Calculated properties

Formula & Symmetry & Theory & Remark & net magnetization [μ_B/atom] \\
\hline
rhombohedral GaSiO$_2$ & #166 & r²SCAN & - & 0.00 \\
monoclinic BeCN$_2$ & #14 & r²SCAN & - & 0.00 \\
cubic V$_3$Mn$_3$Fe$_4$Si$_2$C$_2$ & #216 & r²SCAN & - & 0.83 \\
monoclinic Bi$_2$IrO$_7$ & #7 & r2SCAN+rVV10 & the magnetic order is undecided & 0.06 \\
trigonal Sb$_2$Se$_2$S & #164 & r2SCAN+rVV10 & - & 0.00 \\
Co2SiO4 & Fd-3m & r2SCAN+U & the magnetic order is undecided & 0.86 \\
Li8Mn3Ge4O15 & Cm & r2SCAN+U & the magnetic order is undecided & 0.17 \\
trigonal Be$_3$Sb$_2$P$_4$ & #164 & r2SCAN+rVV10 & - & 0.00 \\
tetragonal InOsO$_4$ & #109 & HSE06 & - & 0.00 \\
tetragonal B$_4$CF$_8$ & #82 & rev-vdW-DF2 & - & 0.00 \\
tetragonal NiAlTaO$_6$ & #102 & r2SCAN+U & - & 0.00 \\
monoclinic CrAu$_7$Bi & #10 & r²SCAN & - & 0.00 \\
Ac4NiMn3O12 & I41/a & r2SCAN+U & - & 0.65 \\
calciborite (calcium metaborate) & - & r²SCAN & - & 0.00 \\
trigonal Pd$_3$Sb$_2$S$_6$ & #164 & vdW-DF3-opt2 & - & 0.00 \\
MnCrBO4 & Pnma & HSE06 & - & 0.00 \\